- the aqueous cleavage of the Ge-Ge bond of Ge(OH)-Ge at a corner of a ten-atom cage cut from germanium and capped with H, as on a (111) face (a cluster model of germanium) by water, 3 further explicit waters, in pure water, associative path: ωB97M-V/SMD//B3LYP-D4 (remark: this method missed its lab check; no saddle was found, so a constrained structure stands in for it; in ωB97M-V/SMD it lies below a neighboring minimum, so is no barrier from that side) G_rel of the second TS (Ge–Ge bond rupture, 25 °C, zero at the isolated reactants) 138.8 kJ mol⁻¹
- hydrogen transfer to the surface (SiH3Cl* → SiH2Cl* + H*) on tetragonal WSi2(112) with Si termination and an initial Si adatom density of 9.6 nm⁻², slab cell with a surface area of 1.24 nm²: harmonic transition-state theory on RPBE//rev-vdW-DF2 (remark: the surface itself rearranges; the reactant is unbound in this method, so this means little) log₁₀ of the forward rate constant kf (s⁻¹) at 200 °C 8.7, log₁₀ of the forward rate constant kf (s⁻¹) at 300 °C 9.2, log₁₀ of the forward rate constant kf (s⁻¹) at 400 °C 9.6
- m-hafnium oxide, Mg_Hf–Ta_Hf, charge -2, spin 1/2, about C1 symmetry, nucleus: Hf with 7 O at 2.06 to 2.24 Å, 3.44 Å from the atom with the most spin: PBEsol on HSE06 geometries local spin population from Voronoi analysis 0.024 electrons
- reaction Co(acac)3* → Co(acac)2* + acac* on Co/Si-terminated CoSi(100) precovered with 14.1 Si per nm², 1.56 nm² cell, acac: acetylacetonate: harmonic transition-state theory on rev-vdW-DF2 (remark: this method missed its lab check on clean surfaces' barriers; may be too fast, as any rise to the separated fragments isn't counted) reactive sticking coefficient at 300 °C (log10) -1.1